First-principles data

Ca₂LaRu (Pnma) was studied in DFT (r2SCAN), where its formation energy equals -0.16 eV/atom.
Within r2SCAN+rVV10, MnFeTe₂ (Pccm) is found to have a formation energy of -0.29 eV/atom.
BaLuScO4 (C2/m) was studied in DFT (r2SCAN), where its formation energy equals -3.59 eV/atom.
Lu₂TcO₅ (C2/m) was studied in DFT (r2SCAN), where its formation energy equals -3.08 eV/atom.
Within DFT (r2SCAN), La₂CoGeO₆ (P2₁/c) is found to have a formation energy of -2.72 eV/atom.
Within DFT (r2SCAN), Fe₂Ni₂ZnB₄ (Immm) is found to have a formation energy of -0.21 eV/atom.
RbBiCd₂Se₄ (P3̄m1) was studied in DFT (r2SCAN), where its formation energy equals -0.80 eV/atom.
Within DFT (r2SCAN), RbTaF₆ (P6₃/mmc) is found to have a formation energy of -3.51 eV/atom.
Within DFT (r2SCAN), K₂CdGeO₄ (I4̄) is found to have a formation energy of -1.76 eV/atom.
Within r2SCAN+rVV10, OsRhSb₅Se (P1) is found to have a formation energy of -0.28 eV/atom.
K3AuSn2O3 (P-3m1) was studied in vdW-DF3-opt2, where its formation energy equals -1.30 eV/atom.
BaCrI₄ (I4₁md) was studied in DFT (PBE), where its formation energy equals -0.98 eV/atom.
Within r2SCAN+rVV10, CdP₂ (I4₁22) is found to have a formation energy of -0.17 eV/atom.
Within DFT (r2SCAN), Rh₂NbSb (I4/mmm) is found to have a formation energy of -0.41 eV/atom.
Fe₂WAl (Fm3̄m) was studied in DFT (r2SCAN), where its formation energy equals -0.11 eV/atom.
Within DFT (r2SCAN), NaSr₂O (Cmme) is found to have a formation energy of -1.44 eV/atom.